## polar o-phase (Pca21) HfO2 (010) film with 6 layers of metal ions and vacuum on both sides, polar axis c, at -1.5% biaxial strain, bare
r2SCAN+rVV10 results
remark: not checked against measurements
layer-averaged cation Bader charge (cation layer 1 from the surface, mean of top and bottom): 2.59 e
layer-averaged cation Bader charge (cation layer 2 from the surface, mean of top and bottom): 2.64 e
layer-averaged cation Bader charge (cation layer 3 from the surface, mean of top and bottom): 2.66 e

## vacuum-separated Hf0.5Zr0.5O2 (010) slab containing 2 cation planes and constructed from the nonpolar orthorhombic structure (space group Pbcn), indexed on a 4.9 × 5.7 × 5.2 Å cell, Hf and Zr in alternate planes, bare
r2SCAN+rVV10 results
remark: not checked against measurements; it may have no barrier to the lower form; only metastable
cation Bader charge averaged over cation layer 1 (layer 1 at the face with the higher vacuum level): 2.53 e
cation Bader charge averaged over cation layer 2 (layer 1 at the face with the higher vacuum level): 2.54 e

## polar o-phase (Pca21) ZrO2 (011) film with 8 layers of metal ions and vacuum on both sides, polar axis c, with 3 HF taken up on each face per 38 Å² cell
r2SCAN+rVV10 results
remark: not checked against measurements
average cation Bader charge in cation layer 1 (counted from the positive polar surface): 2.71 e
average cation Bader charge in cation layer 2 (counted from the positive polar surface): 2.69 e
average cation Bader charge in cation layer 3 (counted from the positive polar surface): 2.68 e
average cation Bader charge in cation layer 4 (counted from the positive polar surface): 2.68 e
average cation Bader charge in cation layer 5 (counted from the positive polar surface): 2.68 e
average cation Bader charge in cation layer 6 (counted from the positive polar surface): 2.68 e

## unsupported 8-cation-layer slab model of the (110) surface of cubic fluorite CeO2 (Fm-3m), with 2 × (O added as a peroxide) on each face per 42 Å² cell
r2SCAN+rVV10 results
remark: not checked against measurements
layer-averaged cation Bader charge (cation layer 1 from the surface, mean of top and bottom): 2.34 e
layer-averaged cation Bader charge (cation layer 2 from the surface, mean of top and bottom): 2.38 e
layer-averaged cation Bader charge (cation layer 3 from the surface, mean of top and bottom): 2.39 e
layer-averaged cation Bader charge (cation layer 4 from the surface, mean of top and bottom): 2.38 e

## a free-standing (110) film of 4 cation layers cut from rutile (P42/mnm) TiO2, 2×1 cell, with 1 × (O replaced by 2 F) on each face per 38 Å² cell
r2SCAN+rVV10 results
remark: not checked against measurements
layer-averaged cation Bader charge (cation layer 1 from the surface, mean of top and bottom): 2.35 e
layer-averaged cation Bader charge (cation layer 2 from the surface, mean of top and bottom): 2.35 e